DFT-r2SCAN gives Mn3O5(OH) (Cm, no. 8) a density of 4.75 g/cm³, an energy above competing phases of 12 meV/atom and a cohesive energy of 4.78 eV/atom.
DFT-PBEsol predicts that Tc2N (P63/mmc) has a bulk modulus of 375 GPa.
r2SCAN with independent particles and r2SCANh's gap, at 589 nm gives TiGeO4 (Cmmm, no. 65) (gap: own, wavelength: 589, thickness: 500) a refractive index at 589 nm, if that lies below the direct gap of 2.31 and a birefringence at 589 nm, if that lies below the direct gap of 0.172.
DFT-HSE06 gives ordered CuIn0.5Al0.5S2 (I-4, no. 82) a volume of 20.1 Å³/atom.
r2SCAN's bands fitted to HSE06's (with spin-orbit coupling) predicts that CuBe2GaTe4 (I-4) (temperature: 600, bands: hse06, carriers: holes, doping: 19) has a band gap of the bands used, in HSE06 with spin-orbit coupling of 1.38 eV.
r2SCAN+rVV10 predicts that SiSe2 (P2_1/c, no. 14) has a density of 3.65 g/cm³, an energy above competing phases of -500 meV/atom and a cohesive energy of 3.91 eV/atom. Experiment gives SiSe2 (phase not stated) a density of 3.665 g/cm³ and a cohesive energy of 3.61 eV per atom (heats of formation).
DFT-r2SCAN gives NiMnFeO4 (Imma, no. 74) a density of 5.43 g/cm³, an energy above competing phases of -7 meV/atom, a cohesive energy of 5.13 eV/atom and a states at Fermi level of 0.13 per eV per atom.
r2SCAN+U gives LaMoO3 (Pnma, no. 62) (temperature: 300) (remark: without scattering by spins) a lattice thermal conductivity in its best direction at 300 K by the Boltzmann equation in r2SCAN+U of 5.43 W/(m K), a mean lattice thermal conductivity with one isotope of each element at 300 K by the Boltzmann equation in r2SCAN+U of 5.31 W/(m K), a lattice thermal conductivity along a at 300 K by the Boltzmann equation in r2SCAN+U of 5.29 W/(m K), a lattice thermal conductivity along b at 300 K by the Boltzmann equation in r2SCAN+U of 5.06 W/(m K) and a lattice thermal conductivity along c at 300 K by the Boltzmann equation in r2SCAN+U of 5.43 W/(m K).
Boltzmann equation in r2SCAN, with O's mass set to 49.6 predicts that SrAu2O4 (I4_1/a, no. 88) (temperature: 300, mass of: O, mass: 49.6) has a mean lattice thermal conductivity at 300 K by the Boltzmann equation in r2SCAN, with one element's mass changed of 8.37 W/(m K), a lattice thermal conductivity in its best direction at 300 K by the Boltzmann equation in r2SCAN, with one element's mass changed of 9.34 W/(m K), a lattice thermal conductivity in its worst direction at 300 K by the Boltzmann equation in r2SCAN, with one element's mass changed of 7.88 W/(m K), a ratio of the best direction's lattice thermal conductivity to the worst's at 300 K by the Boltzmann equation in r2SCAN, with one element's mass changed of 1.18, a mean lattice thermal conductivity with one isotope of each element at 300 K by the Boltzmann equation in r2SCAN, with one element's mass changed of 8.38 W/(m K) and a mean width of the phonons, as a share of their frequency, at 300 K by the Boltzmann equation in r2SCAN, with one element's mass changed of 1.01 %.
perturbation theory (r2SCAN) predicts that Zn2Si2BiAs3 (C2, no. 5) has an electronic permittivity, as AMSET was given it of 13.6.
the Boltzmann equation for a metal (r2SCAN, scaled by Ziman's formula, with PBEsol's spin-orbit correction) gives Hf2TiN (Immm, no. 71) a phonon-limited resistivity at 77 K by Ziman's formula in r2SCAN, with any correction for spin-orbit coupling of 4.11 μΩ cm.
DFT-r2SCAN gives a (321)-oriented surface of cubic Na3SbSe4 (I-43m, no. 217) a surface energy of 0.35 J/m2.
DFT-HSE06 gives Na2Ti6O13 (C2/m, no. 12) a lattice thermal conductivity in its best direction at 300 K by the Boltzmann equation in HSE06 of 2.69 W/(m K).
DFT-r2SCAN gives HgZn2Se3 (Imm2, no. 44) a shear modulus of 23 GPa and a Young's modulus of 62 GPa.
DFT-HSE06 predicts that Ba2MgTeO6 (Fm-3m) has a volume of 13.4 Å³/atom.
DFT-r2SCAN predicts that Ti2V2C3 (C2/c, no. 15) has a bulk modulus of 213 GPa.
r2SCANh gives zircon-type LuVO4 (I41/amd) an energy of formation of -3.27 eV/atom.
AMSET without the carriers' screening of phonons (r2SCAN's bands fitted to HSE06's, with spin-orbit coupling) gives Al2Te2Se (Cc, no. 9) a share of polar phonons in the pure crystal's scattering of holes at 600 K of 95 %, a ratio of the best axis's peak power factor with holes at 600 K by AMSET to the worst axis's at that doping of 1.6, a peak power factor with holes at 600 K by AMSET along the best axis of 7.7 μW/(cm K²), a conductivity with 10¹⁹ holes per cm³ at 600 K by AMSET of 16 S/cm and a mobility with 10¹⁹ holes per cm³ at 600 K by AMSET of 10 cm²/(V s).
Boltzmann equation in r2SCAN+rVV10 gives β-Ga2Se3 a share of the lattice thermal conductivity that is tunnelling between modes at 300 K by the Boltzmann equation in r2SCAN of 1.64 %, a ratio of the best direction's lattice thermal conductivity to the worst's at 300 K by the Boltzmann equation in r2SCAN of 1.48, a lattice thermal conductivity in its worst direction at 300 K by the Boltzmann equation in r2SCAN of 4.30 W/(m K), a mean width of the phonons, as a share of their frequency, at 300 K by the Boltzmann equation in r2SCAN of 0.93 % and a mean lattice thermal conductivity in r2SCAN with dispersion forces at 300 K of 5.24 W/(m K). Measurements on Ga2Se3 (defect zinc blende, F-43m) find a thermal conductivity of 0.51 W/(m K) (lattice part).
DFT-r2SCAN gives a (210)-oriented surface of ScCuSi (Pnma, no. 62) a surface energy of 1.50 J/m2.
DFT-r2SCAN gives La6Ir3Sn (P2_1/m, no. 11) an energy of formation of -0.78 eV/atom.
DFT-r2SCAN predicts that Ba2Ni2I (P-6m2, no. 187) has a shear modulus of 18 GPa and a Young's modulus of 46 GPa.
DFT-r2SCAN gives Sc4Co3Ru (P4/mmm, no. 123) a largest atomic moment of 1.26 μB, a magnetisation of 0.00 T and a size of the spin polarisation at Fermi level of 0.00 %.
DFT-r2SCAN gives CuP2O6 (C2/c, no. 15) (remark: the magnetic order is undecided) a net moment of 0.00 μB/atom.